Computed values

Sn3MoS8 in R-3m, +2.4% biaxial (0001) strain at constant perpendicular cell length by PET-MAD-S 1.6 (machine-learned potential) → strain energy 7.247 meV per atom, average of the two in-plane principal stresses (tension taken as positive) 1.948 GPa
ordered Zr0.5Ti0.5PdSi2 in Pm, -2% (100) biaxial strain by PET-OMAD-S (machine-learned potential) → strain energy 6.564 meV per atom, average of the two in-plane principal stresses (tension taken as positive) -3.513 GPa
CuO2 in Fd-3m, -2% (001) biaxial strain by SevenNet-l3i5 (machine-learned potential) → strain energy 1.326 meV per atom, average of the two in-plane principal stresses (tension taken as positive) -0.911 GPa
cubic TiSrO3 in Pm-3m, +0.8% (001) biaxial strain by PBE+U → strain energy 1.702 meV per atom, average of the two in-plane principal stresses (tension taken as positive) 2.617 GPa
ordered SnS0.2Se0.2Te0.6 in I4mm, +3% biaxial (110) strain at constant perpendicular cell length by PBE → strain energy 13.11 meV per atom, average of the two in-plane principal stresses (tension taken as positive) 2.062 GPa
cubic Ag2O in Pn-3m, -0.8% axial strain in the [110] direction by PET-OMat-S (machine-learned potential) → strain energy -0.168 meV per atom, uniaxial tensile stress (negative in compression) 0.077 GPa
Ti3SrBa2O9 in Cmmm, +1% (001) biaxial strain by SevenNet-l3i5 (machine-learned potential) → strain energy 2.391 meV per atom, average of the two in-plane principal stresses (tension taken as positive) 2.934 GPa
Hf2In2O7 in C2/m, shear strain of +0.75% between the [010] and [100] directions by PET-OMat-S (machine-learned potential) → strain energy 0.089 meV per atom, τ 0.252 GPa
SnFeBa2O6 in P4/mmm, -1.5% axial strain in the [001] direction by PET-OMat-S (machine-learned potential) → strain energy 1.849 meV per atom, uniaxial tensile stress (negative in compression) -2.847 GPa
MoZrC2 in P4/mmm, -0.75% (001) biaxial strain by PBEsol (remark: doubtful) → strain energy 3.211 meV per atom
ZnSn2CaO4 in I4mm, +2% biaxial (001) strain at constant perpendicular cell length by PET-OMAD-S+D3(BJ) (machine-learned potential) → strain energy 6.556 meV per atom, average of the two in-plane principal stresses (tension taken as positive) 3.024 GPa
Hf4CN3 in R-3m, +2% axial strain in the [0001] direction by PET-OMat-S (machine-learned potential) → strain energy 4.861 meV per atom, uniaxial tensile stress (negative in compression) 6.516 GPa
TiO2-II in Pbcn, -2% axial strain in the [010] direction by Buckingham (force field) → strain energy 2.964 meV per atom, uniaxial tensile stress (negative in compression) -4.793 GPa
PtHfS4 in P2/m, -1% (100) biaxial strain by vdW-DF-C09 → strain energy 1.937 meV per atom, average of the two in-plane principal stresses (tension taken as positive) -1.601 GPa
Rh4CuCoO8 in F-43m, uniaxial ε_[001] = -2.25%, ε⊥ = 0 by PET-OMat-S (machine-learned potential) → strain energy 4.028 meV per atom, uniaxial tensile stress (negative in compression) -5.075 GPa
TiSiO4 in F-43m, +1.5% biaxial strain in the (001) plane, other dimensions held by rigid-ion Morse (force field) → strain energy 6.255 meV per atom, average of the two in-plane principal stresses (tension taken as positive) 3.241 GPa
ordered In0.125Ga0.5Al0.375Sb in R3m, -1.2% (10-10) biaxial strain by PET-MAD-S 1.6 (machine-learned potential) → strain energy 2.445 meV per atom, average of the two in-plane principal stresses (tension taken as positive) -1.149 GPa
α-VNaO3, -1% (001) biaxial strain by PBE → strain energy 0.742 meV per atom, average of the two in-plane principal stresses (tension taken as positive) -0.564 GPa
ordered Mg0.5Zn0.5O in Pmn2_1, uniaxial ε_[001] = -2.4%, ε⊥ = 0 by PBE → strain energy 3.742 meV per atom, uniaxial tensile stress (negative in compression) -4.077 GPa
Ba2SnTiO6 in P4mm, +4.5% shear strain between [001] and [100] by PBEsol → strain energy 8.452 meV per atom, τ 4.489 GPa
ordered Ge0.75Si0.25 in C2/m, +2% axial strain in the [001] direction by r2SCAN → strain energy 3.979 meV per atom, uniaxial tensile stress (negative in compression) 2.872 GPa
ordered W0.5Mo0.5 in Cmmm, -1% (001) biaxial strain by PBEsol → strain energy 4.706 meV per atom, average of the two in-plane principal stresses (tension taken as positive) -5.013 GPa
V2O5, two-dimensional (2D) nanosheet, +1.2% uniaxial strain along the shortest lattice vector by PBE → strain energy 0.741 meV per atom, uniaxial stress (tension positive) 0.717 N/m
TiFeBiPbO6 in Imm2, -1.5% biaxial (100) strain at constant perpendicular cell length by MACE-MPA-0 (machine-learned potential) → strain energy 3.875 meV per atom, average of the two in-plane principal stresses (tension taken as positive) -2.958 GPa